formula & functional & minimum vertical QP gap in eigenvalue-only self-consistent GW with fixed W (evGW0) [eV] & observed \\
\hline
CdP2Sn chalcopyrite & evGW0 from r2SCAN & 1.22 & band gap = 1.17 eV (chalcopyrite, direct, lowest interband transition A) \\